Computed values

HSE06 gives ZnLi2F4 in P4122, tetragonal a calculated bandgap of 7.74 eV. r2SCAN gives BAs doped to 10^19.73 cm⁻³ with beryllium and grown at 800 °C with the anion chemical potential a fraction 1 of the way from the anion-poor to the anion-rich limit (remark: an upper limit) a base-10 logarithm of the compensating charge per cubic centimeter of 12. r2SCAN gives CuV4Ge2As in I4/mcm, tetragonal a magnetic moment of 0.00 μB/atom. r2SCAN gives a (100) slab of Pd2MgLa2 in P4/mbm, tetragonal a surface energy γ of 0.96 J/m².